crystal; symmetry; system; method; remark; result
single Ir atom on freestanding 1T-HfS2 monolayer with two S vacancies at nearest sites on opposite faces; -; at the first-order saddle point of the penetration path; r2SCAN+rVV10; the spin state depends on the k-mesh; "μ_Ir (Hirshfeld) 0.01 μB; net spin moment 1 μB"
N on O's site in amorphous InGaZnO4; -; at an O site originally bonded to Ga at 1.90 Å, Zn at 2.13 Å, In at 2.18 Å, In at 2.25 Å, Fermi level at the conduction band minimum, against ½N2 and ½O2; HISS; "a learned potential made the glass; not checked against measurements, and a related check on crystals missed; one site in one model"; "E^f (q = +1) 6.55 eV; E^f (q = -1) 3.65 eV"
clean (001) facet of m-HfO2; -; "etch step *HfBr2 + HBr(g) → *HfBr2-Br + H (on 1 O) (HBr splitting its H-Br bond; once the site has reacted with 2 HBr), 1.06 nm² surface cell"; RPBE//r2SCAN+rVV10; "not checked against measurements; other bonds change too; the product isn't quite the equation's; the surface is metastable, as it has a lower form"; reverse activation energy 0.93 eV
near-interface N-Ga3 dangling bond for SiO2 on GaN(1-100); -; 0.8 Å into the GaN from interface 1, total charge 0, reaction: N• + H2 → N-H + H; RPBE; "one path at one site in one model; not checked against measurements"; "relative energy of the initial state (zero: separated neutral dangling bond and H2 gas molecule) 0.63 eV; saddle-point energy relative to the neutral dangling bond and H2 at infinite separation 0.65 eV; reaction energy from isolated reactants to isolated products -0.16 eV"
bare Si(100), with buckled dimers (p(2×2)); -; reaction MoCl5 → MoCl4* + Cl* (dissociative adsorption), 1.18 nm² cell; rev-vdW-DF2//r2SCAN+rVV10; "not checked against measurements; its electronic state is in doubt; other bonds change too"; energy of reaction, from isolated reactants to product -3.75 eV
Ru⁺ + OAc + 2e⁻ product channel in the electron ionization of gas-phase Ru(OAc); -; -; PBE0-D3(BJ)//ωB97X-D3(BJ); "not checked against measurements; an atom's spin-orbit lowering may be too small"; thermochemical reaction threshold ΔE(0 K) 10.73 eV
the 180° domain wall on (31-40) in wurtzite GaN; -; an IDB* with a kink every 3½ cells, whose step moves those kinks, at +1% biaxial strain across the polar axis; HSE06 on r2SCAN+rVV10 geometries; not checked against measurements; "wall energy 326.2 mJ/m²; areal energy barrier for rigid domain-wall motion by one step 142.0 mJ/m²"
reaction MoO2Br2(g) + CH3OH(g) → Mo(s) + HCHO(g) + O2(g) + 2 HBr(g); -; -; RPBE//rev-vdW-DF2; this method missed its lab check, putting depositions too far uphill; "electronic energy of reaction 6.68 eV; reaction Gibbs energy at 200 °C with all gaseous species at partial pressures of 1 bar 5.14 eV; reaction Gibbs energy at 300 °C with all gaseous species at partial pressures of 1 bar 4.88 eV; reaction Gibbs energy at 400 °C with all gaseous species at partial pressures of 1 bar 4.62 eV"
splitting of a free CuFCl molecule into neutral CuF and Cl fragments; -; -; ωB97M-V//ωB97X-D3(BJ); not checked against measurements; bond dissociation energy (BDE) at 0 K 2.89 eV
amorphous In-Zn oxide (In:Zn = 1:1); -; "O atom (bonded to 3 In and 1 Zn; 3.14 Å from the defect) at interstitial H (charge -1; as a hydroxyl; nearest metals In at 2.6 Å, In at 2.6 Å, Zn at 2.7 Å, In at 2.7 Å and Zn at 2.7 Å)"; LAK on r2SCAN geometries; "such values missed their lab check; a learned potential made the glass; the structure isn't a minimum in HSE06; it may ionize in a larger cell; metals trap two of the electrons, and in HSE06 such forms are almost never as stable as charge +1; includes a lasting rearrangement of the glass"; ¹⁷O C_Q 2.11 MHz
clean Cu(111) single-crystal surface; -; ordered monolayer of the alkyne C10H18 (R-C≡CH → RCC* + ½ H2, R = octyl); BEEF-vdW on rev-vdW-DF2 geometries; this kind of calculation missed its lab check; coverage Γ of lowest E per molecule (tested at 3.64, 4.55 and 5.21) 3.64 molecules/nm²
clean CoSi2(111) with the surface stacking sequence Si/Co/Si; -; C atom (bonded to H and 2 C, and to Si of the surface) of intact adsorbed acetylacetone (enol), coverage = 0.91/nm2; r2SCAN+rVV10; -; "interatomic distance between bonded C and H atoms 1.09 Å; shortest C-C bond distance 1.41 Å; longest C–C bond 1.51 Å; adsorbate–surface C–Si bond length 2.11 Å; height above the topmost non-hydrogen atom of the adsorbate-free surface 1.9 Å"
gallium phosphide; -; vacancy on the P sublattice, lowest formation energy configuration for each q; HSE06; not checked against measurements; "trap level E_t − E_v (+3/+1) 0.22 eV; pressure coefficient of ε(+3/+1) − E_V -88 meV/GPa; d(E_C − E_T)/dp, +3/+1 level 68 meV/GPa"
V_O in a TiN(001)/a-Al2O3/TiN(001) stack; -; amorphous Al2O3 region, 3.5 Å away from the last atomic plane of the electrode at interface 2, bonded to 3×Al, 8.6×10¹³ cm⁻²; HSE06; "one site in one model; not checked against measurements"; "defect formation energy at the electrode Fermi level, referenced to O2 molecules 6.08 eV; energy change for transferring the O from this site into the electrode in place of an inner N, which shifts towards or into the interface (negative when favourable) 6.94 eV; reaction energy for O scavenging from this site by an existing N vacancy in the electrode (negative = exothermic) 2.06 eV; energy change on moving this site's O atom to the closer interface (negative if energetically favorable) 1.83 eV"
gaseous CoHCl2; -; name: dichlorohydridocobalt; ωB97M-V//ωB97X-D3(BJ); -; "Co(3d) character of the hole left by vertical ionisation 79 %; Cl(3p) character of the hole left by vertical ionisation 18 %; rms radius of the orbital vacated by ionization without geometry relaxation 1.2 Å"
Ru(s) formation from Ru(PF3)5(g) and 5 (CH3)2NNH2(g) with 10 HCN(g), 5 PH3(g) and 15 HF(g) as by-products; -; -; ωB97M(2) with measured sublimation enthalpies; the same calculation in ωB97M-V missed its lab check; change in enthalpy on reaction, ΔH, at 298 K 19.99 eV
Cu_Ni in NiSi(010) (Ni/Si-terminated, site depth 3.3 Å); -; lattice constants ordered b < a < c; RPBE on rescaled rev-vdW-DF2 geometries; the same calculation in rev-vdW-DF2 missed its lab check on pure metals; "Cu_Ni defect formation energy (μ_Cu from solid Cu, μ_Ni from ferromagnetic bulk Ni) 1.24 eV; segregation energy relative to the equivalent site 5.0 Å below the surface (negative if this site is favored) -0.02 eV"
capture of a free electron by vapor-phase MoH(CO)3 with dissociation to MoH(CO)2⁻ + CO; -; -; r2SCAN-D4//ωB97X-D3(BJ); "not checked against measurements; a ground state's spin is unsure"; thermochemical reaction threshold ΔE(0 K) 0.11 eV
bixbyite In2O3; Ia-3; Se on O's site; DD-RSH-CAM; -; "nearest-neighbour Se–O distance, charge state +6 1.66 Å; off-center distance of the Se dopant, charge state +6 2.03 Å; nearest-neighbour Se–O distance, charge state +4 1.73 Å; off-center distance of the Se dopant, charge state +4 1.86 Å; nearest-neighbour Se–O distance, charge state +2 1.78 Å; off-center distance of the Se dopant, charge state +2 0.98 Å"
amorphous SiO2 with 4.1 OH per nm²; -; "reaction O-H* + O-SiH3* → (O)2SiH2* + H2 (later ligand exchange; following O-H* + SiH3(NiPr2) → O-SiH3* + HNiPr2; the grafted Si is bonded to one O of the surface), 1.45 nm² cell"; HSE06-D3(BJ)//r2SCAN+rVV10; "r2SCAN+rVV10 missed its lab check on barriers; one patch of a glass that a learned potential made"; "E_a 1.29 eV; reverse activation barrier measured from the adsorbed final state 1.94 eV"
amorphous In-Ga mixed oxide with a molar In-to-Ga ratio of 1:1; -; "O atom (neighbours Ga at 1.85 Å (which has 6 O), Ga at 1.96 Å (5 O), In at 2.01 Å (5 O); 2.88 Å from the defect) at an O vacancy holding one H (charge -1; as H on metal; the missing O was bonded to 1 In and 2 Ga; nearest metals Ga at 1.9 Å, Ga at 2.1 Å, In at 2.2 Å, In at 3.5 Å and Ga at 3.7 Å)"; r2SCAN; "such values missed their lab check; a learned potential made the glass; metals trap two of the electrons, and in HSE06 such forms are almost never as stable as charge +1"; "¹⁷O C_Q 5.23 MHz; quadrupolar asymmetry parameter η_Q 0.25"
P63mc 4H-SiC with 6.25% Ga occupancy of the Si sublattice (3.0×10²¹ cm⁻³); -; charge-neutral periodic doping, hexagonal site bonded to 4 carbon atoms, cell fixed to the undoped r2SCAN lattice, dopant site symmetry 3m, no spin-orbit interaction; LAK on r2SCAN geometries; "not checked against measurements; another form is close in energy, and other methods may prefer it; its carriers are neither clearly free nor bound"; "shift on doping of the fourth-lowest level into which the conduction band edge splits 0.495 eV; spectral weight of the fourth-lowest level into which the conduction band edge splits 8 %"
Ru_6 on TiN(111) whose next N layer is fully replaced by O; -; non-reacted adsorption configuration; r2SCAN+rVV10; "this method missed its lab check; an idealized termination"; energy of the heaped or upright form less the flat-lying form -2.16 eV
a-Al2O3 (7.2 OH/nm²); -; "reaction O-[C4H12NSi]* + MoOF4 → O-MoOF3* + [C4H12NSi]F at a full inhibitor layer of bis(dimethylamino)dimethylsilane (bound by SiMe2(NMe2)2 + H* → SiC4H12N* + C2H7N; 1.8 per nm²), 1.11 nm² supercell"; HSE06-D3(BJ)//r2SCAN+rVV10; "not checked against measurements; from a constrained structure, not a true saddle; one patch of a glass that a learned potential made; other bonds change too; the slab has a lower form"; "ΔE_TS (vs. separated reactants) 0.45 eV; activation barrier relative to the adsorbed state 1.83 eV"
amorphous In-Ga-Zn oxide (In:Ga:Zn = 1:2:1); -; "O vacancy (charge +1; the missing O was bonded to 1 In, 2 Ga and 1 Zn; nearest metals Ga at 1.8 Å, In at 2.4 Å, Ga at 2.4 Å, Zn at 2.4 Å and Ga at 3.5 Å)"; HSE06 on r2SCAN geometries; "not checked against measurements; a learned potential made the glass; this form is never the stable one in HSE06"; "root-mean-square width of the entire electron spin resonance spectrum arising from indium, gallium and hydrogen hyperfine interactions 84.4 mT; overall ESR hyperfine broadening from In, Ga and H nuclei (standard deviation σ, single dominant nucleus excluded) 13.3 mT; spin participation number divided by the number of atoms in the cell (N ≈ 170) 0.029"
nickel monoaluminide; Pm-3m, #221; substitutional Sn on the Ni site, rich limits from the elemental reference phases or the onset of spontaneous vacancy formation, neglecting secondary compound phases; RPBE on r2SCAN geometries; not checked against measurements; "dissolution energy of Sn from bulk Sn (Ni-rich) 3.39 eV; dissolution energy of Sn from bulk Sn (Al-rich) 2.35 eV"
F interstitial at the Σ5 (210)[001] symmetric tilt grain boundary in CsCl-type RuAl; -; areal solute density 1/1.19 nm⁻²; RPBE; not checked against measurements; segregation energy at the most stable site, relative to an interstitial site in bulk RuAl (negative = favourable) -1.83 eV
[1-210](20-21) symmetric tilt GB (tilt axis, then GB plane) in hcp Re; -; -; PBEsol with spin–orbit coupling + Landauer transport; the same calculation in r2SCAN missed its lab check; "specific resistance (resistance × area) 1.10 fΩ m²; R̄ 51.3 %; specific Landauer conductance (per unit area) 0.4678 ×10¹⁵ S/m²"
gaseous Os(OH)2; -; name: dihydroxoosmium; ωB97X-D3(BJ); a ground state's spin is unsure; "centre-to-ligand Os–O distance 1.843 Å; bond angle ∠(O–Os–O) 165 degrees"
a-Si3N4 with 4.3 NH2/nm² and 4.3 NH/nm²; -; "reaction PhSH → SPh* + H* (by S-H scission, opening one of the surface's Si-N bonds; PhSH = benzenethiol), at a gas pressure of 10 Pa, in a 1.16 nm² simulation cell"; transition-state theory on r2SCAN+rVV10; "this method missed its lab check on sticking probabilities; a lower path may exist; its edge-sharing tetrahedra may be unusually reactive; one patch of a glass that a learned potential made; the product can fall back, so it assumes a further step that takes 1 s; the slab has a lower form; with estimated vibrations"; "lg(r_net / s⁻¹) per site, competing pathways excluded, T = 150 °C -7.0; lg(r_net / s⁻¹) per site, competing pathways excluded, T = 250 °C -8.3; lg(r_net / s⁻¹) per site, competing pathways excluded, T = 350 °C -9.3; lg(r_net / s⁻¹) per site, competing pathways excluded, T = 450 °C -9.9"
gaseous IrH(CO); -; name: carbonylhydridoiridium; ωB97M-V without VV10//ωB97X-D3(BJ); -; permanent dipole moment (PDM) 3.16 D
single gas-phase pair of neutral Fe and Lu atoms; -; lowest-lying state found, measured from the free-atom dissociation limit; scalar-relativistic ωB97M-V; not checked against measurements; "pair potential V(r) at r = 0.3 Å 10128.8 eV; pair potential V(r) at r = 0.35 Å 6716.5 eV; pair potential V(r) at r = 0.4 Å 4532.6 eV; pair potential V(r) at r = 0.45 Å 3134.3 eV; pair potential V(r) at r = 0.5 Å 2227.9 eV; pair potential V(r) at r = 0.6 Å 1192.8 eV"